First-principles data

Within r²SCAN, Al3Ir2Fe [P4/mmm] is found to have a bulk modulus of 234 GPa.

Within r²SCAN, PuCu2Si2 [I4/mmm] is found to have a bulk modulus of 120 GPa.

C7H8Br2 [P-1] was studied in r2SCAN+rVV10, where its bulk modulus equals 10 GPa.

ScZr4 [Imma] was studied in r²SCAN, where its bulk modulus equals 85 GPa.

Na7Fe3O8 [P-1] was studied in r2SCAN+U, where its bulk modulus equals 58 GPa.

Pt3Rh3Ti2 [Pmmm] was studied in r²SCAN, where its bulk modulus equals 260 GPa.

Ni5YGe3 [Pnma] was studied in r²SCAN, where its bulk modulus equals 160 GPa.

Within r²SCAN, Y5Ru2O12 [C2/m] is found to have a bulk modulus of 172 GPa.

Within r²SCAN, ordered Sc1.5Al0.5N [P63/mmc] is found to have a bulk modulus of 134 GPa.

Within r²SCAN, AuRh6Sc5 [Immm] is found to have a bulk modulus of 158 GPa.

CoLaGeSi2 [I4mm] was studied in r²SCAN, where its bulk modulus equals 114 GPa.

Within r²SCAN, Ti4Ru [R-3m] is found to have a bulk modulus of 148 GPa.

FeBiCaO5 [P21/c] was studied in r2SCAN+U, where its bulk modulus equals 86 GPa.

Within r²SCAN, IrPt3 [P4/nmm] is found to have a bulk modulus of 294 GPa.

Within r2SCAN+rVV10, MgLaGeBr [R-3m] is found to have a bulk modulus of 32 GPa.

Within r²SCAN, Y6Sr7SF30 [R-3] is found to have a bulk modulus of 94 GPa.

Pd6MnNb [P4/mmm] was studied in r²SCAN, where its bulk modulus equals 183 GPa.

RhHfLa [P4/nmm] was studied in r²SCAN, where its bulk modulus equals 91 GPa.

Within r²SCAN, Al2Rh3Mo [P4/mmm] is found to have a bulk modulus of 241 GPa.

AlZn2Ni2 [Imma] was studied in r²SCAN, where its bulk modulus equals 109 GPa.

gadolinium tungstate (Gd2W3O12) [Pbcn] was studied in r²SCAN, where its bulk modulus equals 34 GPa.

Bi2Ti6As [P-62m] was studied in r²SCAN, where its bulk modulus equals 114 GPa.

NbTiGeC [P-6m2] was studied in r²SCAN, where its bulk modulus equals 184 GPa.

HfFe2B2 [I4/mmm] was studied in r²SCAN, where its bulk modulus equals 231 GPa.

Within r²SCAN, Al30Mg23 [R-3] is found to have a bulk modulus of 62 GPa.

Bi2Sc2BaS [P4/mmm] was studied in r2SCAN+rVV10, where its bulk modulus equals 50 GPa.

Mg6ScY [P4/mmm] was studied in r²SCAN, where its bulk modulus equals 44 GPa.

Within r²SCAN, Sr2NaIO6 [P21/c] is found to have a bulk modulus of 80 GPa.

Within r2SCAN+U, Mn2LaSr2O7 [I4mm] is found to have a bulk modulus of 154 GPa.

LaCrO4(OH) [P21/c] was studied in r²SCAN, where its bulk modulus equals 74 GPa.

Al4SrBaO8 [P-31m] was studied in r²SCAN, where its bulk modulus equals 105 GPa.

Within r²SCAN, AlMg14CuO16 [Pmmm] is found to have a bulk modulus of 168 GPa.